DFT results

## orthorhombic tin selenide in Pnma, (210) face
r2SCAN results
surface formation energy: 0.19 J m-2

## orthorhombic Mn2Ti3GeO12 in Cmmm
r2SCAN+U results
lowest zone-centre optical mode frequency: 131 cm⁻¹

## orthorhombic YCoGe2 in Cmcm
r2SCAN results
calculated electronic band gap: 0.00 eV

## orthorhombic Sr2Sn in Pnma, temperature: 600, bands: hse06, carriers: electrons, doping: 19
AMSET without the carriers' screening of phonons (r2SCAN's bands fitted to HSE06's, with spin-orbit coupling) results
AMSET-predicted Seebeck coefficient α at 600 K for 10¹⁹ cm⁻³ electron doping: -279 μV/K

## trigonal RaCu2SnTe4 in P3_121, temperature: 300
r2SCAN+rVV10 results
lattice thermal conductivity along the most conductive direction at 300 K (BTE, r2SCAN): 0.82 W/(m K)
isotope-pure κ_ph at T = 300 K, averaged over directions (BTE, r2SCAN): 0.77 W/(m K)
four-phonon contribution to the total scattering rate of heat-carrying phonons at 300 K (BTE, r2SCAN): 10.5 %
mean free path above which phonons carry half of the heat at 300 K (Boltzmann transport, r²SCAN): 38.4 nm
BTE-calculated LTC along the a axis at 300 K using r2SCAN: 0.75 W/(m K)
component of the lattice thermal conductivity tensor along b at 300 K (DFT-r2SCAN, BTE): 0.75 W/(m K)

## orthorhombic GaHfNBr in Pmmn
r2SCAN+rVV10 results
total magnetic moment per atom: 0.00 μB/atom

## monoclinic K2CuCdSiAs3 in Pm
r2SCAN+rVV10 results
total magnetic moment per atom: 0.00 μB/atom

## tetragonal TaReSi4 in P4/mmm
r2SCAN results
ΔH_f: -0.34 eV atom⁻¹

## Y4BiTe3 in Pm-3m
PBEsol results
density: 6.87 g/cc
formation energy with respect to competing phases: 18 meV/atom
Fermi-level density of states: 0.49 per eV per atom

## AlSiAs in P3m1
r2SCAN results
calculated minimum direct band gap: 1.88 eV

## orthorhombic Li5Zn2Ni3In5O15 in Imm2
HSE06 results
calculated electronic band gap: 3.26 eV

## trigonal Ti4Si2N7 in P-3m1
PBEsol results
ΔH_f: -1.57 eV atom⁻¹

## tetragonal Cs2AuH2I in P4/mmm, (101) face
r2SCAN+rVV10 results
surface formation energy: 0.27 J m-2

## orthorhombic YTcRu in Cmcm
r2SCAN results
density: 8.87 g/cc
formation energy with respect to competing phases: 13 meV/atom
cohesive energy: 5.82 eV atom⁻¹
Fermi-level density of states: 0.78 per eV per atom

## rhombohedral K2Na2Ta3WO12 in R3m
isotropic Eliashberg theory in r2SCAN results
r2SCAN superconducting transition temperature from isotropic Eliashberg theory: 0.0 K

## tetragonal Ca2In13Sb in P4/mmm
r2SCAN+rVV10, from the optical spectrum results
Drude plasma energy ħω_p: 6.16 eV

## tetragonal Cu2Sn2Si3P6 in I-42m
r2SCAN results
V/N: 20.7 Å^3/atom

## spinel MgNi2O4
r2SCAN results
ΔH_f: -1.60 eV atom⁻¹

## tetragonal V2MoH in I-4m2, (103) face, alt. termination
r2SCAN results
surface formation energy: 2.43 J m-2

## rhombohedral MgN2 in R-3m, spin-orbit: if heavy
r2SCAN with the coupling to phonons results
Sommerfeld coefficient γ (r2SCAN, SOC-corrected where applicable): 3.39 mJ/(mol K²)

## tetragonal YMg4Zr4 in I4/mmm, (001) face
r2SCAN results
surface formation energy: 0.90 J m-2

## orthorhombic BaTi4O9 (barium tetratitanate) in Pmmn
r2SCAN results
ΔH_f: -3.39 eV atom⁻¹

## orthorhombic Ga2Al3P3Se3 in Pmc2_1, (010) face
r2SCAN results
surface formation energy: 0.52 J m-2

## tetragonal AgCuIn2Te4 in I-42m
r2SCAN+rVV10 results
total magnetic moment per atom: 0.00 μB/atom

## orthorhombic AgGaHfS4 in Imma
r2SCAN+rVV10 results
elastic shear modulus: 27 GPa
Young modulus: 74 GPa

## triclinic CsSbO(OH)4 in P-1
r2SCAN, averaged at 300 K, over all directions results
direction-averaged hole mass: 22.56 m_0

## orthorhombic Li2CdPO3N in Pmn2_1
a calculation of effective masses (r2SCAN on HSE06's structure, without spin-orbit coupling) results
VB1–VB2 splitting at the VBM: 0.00 eV

## Rb5Li8Mg6H8F17 in Cmmm
r2SCAN+rVV10 results
density: 3.23 g/cc
formation energy with respect to competing phases: 21 meV/atom
cohesive energy: 3.87 eV atom⁻¹

## tetragonal Ag3PSe4 in I-42m, temperature: 600, bands: hse06, doping: 21
Boltzmann transport with scattering in proportion to the density of states (r2SCAN's bands fitted to HSE06's, with spin-orbit coupling) results
S (p-type, 10²¹ cm⁻³, 600 K, 1/τ ∝ DOS): 126 μV/K

## Y9HgTaWMo4O32 in P2
PBEsol results
bulk elastic modulus: 124 GPa

## chalcopyrite MgSnAs2
HSE06 results
V/N: 27.7 Å^3/atom

## triclinic TlNbI3Br2Cl in P1
G0W0 with spin-orbit coupling results
calculated electronic band gap: 1.68 eV